Task: estimate the r2SCAN+rVV10 result for C4H8B8N2 (C2/c).
Answer: mean Bader charge (C) -0.50 e, mean Bader charge (H) -0.58 e, mean Bader charge (B) 1.14 e and mean Bader charge (N) -1.22 e

Q: What does DFT-r2SCAN give for Sr2EuCu2NbO8 (I4/mcm)?
A: The site moments (Eu) is 6.06 μB.

Task: estimate the DFT-r2SCAN result for Ti2IrPd5 (Pbam).
Answer: states at Fermi level with spin-orbit coupling 0.44 per eV per atom

Task: estimate the DFT-r2SCAN result for NaTi5Se8 (C2/m).
Answer: Curie Weiss temperature 395 K